When Cd₂Y₂RbCsN₄ (P222, orthorhombic) is calculated with GGA-PBE (remark: doubtful: it includes the strain energy of another functional's geometry), the E_mix (ref. RbYCdN₂ and CsYCdN₂, both P222) is 4.097 meV/atom.
We ran GGA-PBEsol on a (001) slab of GaAu (Pnma, orthorhombic) (12.6 Å thick film) and found that its electron work function is 4.3 eV.
When a Sn-for-In substitution (SnIn) (site 1 of 6) in In₆PAs₃Sb₂ (P3m1, trigonal) (1 out of 18) is calculated with r²SCAN (remark: doubtful: it includes the strain energy of another functional's geometry), the substitutional energy is 0.8 eV.
When VHfSi (P4/nmm, tetragonal) is calculated with LDA, the DOS near E_F (about ±0.4 eV) is 0.489 states/eV per atom.
We ran r²SCAN on a (001) slab of B1 GeC (15.2 Å thick film) and found that its electron work function is 4.6 eV.
When a (111) slab of antifluorite Mg₂Ge (Fm3̄m, cubic) (14.7 Å thick film) is calculated with PW91, the electron affinity (EA) is 2.8 eV.
When CuSn4 (Ccce) is calculated with GGA-PBEsol, the heat of formation is 0.0 eV per atom.
We ran WC+SOC on Ag (R3̄m, rhombohedral) and found that its DOS near E_F (about ±0.2 eV) is 0.277 states/eV per atom and its ⟨v_F⟩ is 13.17 10⁵ m/s.
We ran GGA-PBE on an Ag-for-Na substitution (AgNa) in Mo₃NaS₃ (P6₃/m, hexagonal) (1 out of 4) and found that its a-axis lattice constant is 8.427 Å, its lattice constant c is 4.435 Å, its ⟨d_NN⟩ (dopant site, 12-fold coordination) is 3.291 Å and its lattice volume change on a per-atom basis is -2.168 %.
When a N-for-C substitution (NC) (next to 3 Si and 1 W) in WSiC₂ (P3m1, trigonal) (1 out of 16) is calculated with r²SCAN+rVV10, the DOS near E_F (about ±0.4 eV) is 0.310 states/eV per atom.
We ran LDA on VTi₂CN₂ (P3̄m1, trigonal) (remark: doubtful) and found that its DOS near E_F (about ±0.2 eV) is 0.473 states/eV per atom.
When the (0001) surface of TaGe2 (P6222) (9.0 Å film) is calculated with rVV10 (remark: doubtful: it includes the strain energy of another functional's geometry), the γ_surf is 1.7 J m-2.
When a neutral Y-site vacancy (VY) in Al₂YN₃ (P3̄m1, trigonal) (24-atom simulation cell) is calculated with GGA-PBE (remark: doubtful: the moment doesn't fit the electron count, so bands are partly filled on this k-mesh), the total spin magnetic moment of the cell is 2.708 μB and the maximum local spin moment is 0.238 μB.
When VTiCN (P4/mmm, tetragonal) is calculated with r²SCAN, the DOS near E_F (about ±0.2 eV) is 0.521 states/eV per atom and the ⟨v_F⟩ is 4.843 10⁵ m/s.
When Sn₃Cd₃Ni₂Ag₂ (Pm, monoclinic) is calculated with r²SCAN, the DOS near E_F (about ±0.4 eV) is 0.316 states/eV per atom.
When Cd2HgSTe2 (Imm2) is calculated with GGA-PBEsol, the mean atomic volume is 31 Å3/atom.
We ran r²SCAN on a (100) slab of In₄CuAg (I422, tetragonal) (6.8 Å thick film) and found that its γ_surf is 0.5 J m-2.
We ran GGA-PBE on a neutral In-site vacancy (VIn) (4-fold site) in GaInO₃ (Cm, monoclinic) (30-atom cell, μ_i = μ_i(pure element)) (remark: doubtful: it includes the strain energy of another functional's geometry) and found that its ΔE_f is 6.8 eV.
When Zn₅CdS₄Te₂ (Cm, monoclinic) is calculated with PBE0@PBE, the computed band gap is 2.3 eV.
We ran PBE+D3(BJ) on a Bi-for-Te substitution (BiTe) in In₄TeSe₂S (P3m1, trigonal) (1 out of 4) (remark: doubtful: the moment doesn't fit the electron count, so bands are partly filled on this k-mesh) and found that its computed highest occupied to lowest unoccupied eigenvalue gap is 0.000 eV.
We ran LDA on a neutral W-site vacancy (VW) in a sheet of WTaS₄ (36-atom cell, μ_i = μ_i(pure element)) and found that its ΔE_f is 6.2 eV.
When a (112̄0) slab of GaAlP₂ (P3m1, trigonal) (5.8 Å thick film) is calculated with LDA, the ionization energy is 5.9 eV.
When a Pb-for-In substitution (PbIn) in Al₂GaInN₄ (P4̄2m, tetragonal) (1 out of 4) is calculated with GGA-PBE, the substitutional energy is 2.8 eV.
When a Cd-for-Pd substitution (CdPd) (site 1 of 3) in ZrAl3-type Pd₃Mg (4.17% Cd-doped) is calculated with r²SCAN, the a-axis lattice constant is 3.974 Å, the lattice constant c is 15.57 Å, the ⟨d_NN⟩ (dopant site, 12-fold coordination) is 2.825 Å and the lattice volume change on a per-atom basis is 1.035 %.
We ran GGA-PBEsol on MgCdSSe (Pmm2) and found that its a-axis lattice constant is 4.168 Å, its lattice constant b is 4.168 Å and its lattice constant c is 17.52 Å.
When PbSnSi₄C₅Ge (Cm, monoclinic) is calculated with r²SCAN, the average distance d_avg from Sn to the 4 nearest atoms is 2.229 Å and the average distance d_avg from Pb to the 4 nearest atoms is 2.315 Å.
We ran GGA-PBEsol on CuMgSe₂ (Pmn2₁, orthorhombic) and found that its mean atomic volume is 23 Å3/atom.
When Ti₅Hf₃Si₈ (Pm, monoclinic) is calculated with GGA-PBE (remark: doubtful: it includes the strain energy of another functional's geometry), the heat of formation is -0.8 eV per atom.
We ran GGA-PBE on a (112̄0) slab of Nb₂C (P3̄m1, trigonal) (12.5 Å thick film) and found that its computed band gap is 0.0 eV. When bulk NbC0.5 (alloy, orthorhombic) is measured, the band gap is 0 eV (a metal, no gap).
We ran GGA-PBE on Al₃In (Pmmm, orthorhombic) and found that its DOS near E_F (about ±0.4 eV) is 0.421 states/eV per atom.
We ran LDA on TiSc₂SiO₇ (Cm, monoclinic) and found that its E_mix (ref. Sc₂Si₂O₇ and Sc₂Ti₂O₇, both C2/m) is 7.066 meV/atom.
We ran PW91 on a (0001) slab of alpha-Co (6.0 Å thick film) (remark: doubtful: it includes the strain energy of another functional's geometry) and found that its γ_surf is 2.2 J m-2. Experiment gives Co (β (HCP), P63/mmc) a mean surface energy of 2.1 J/m².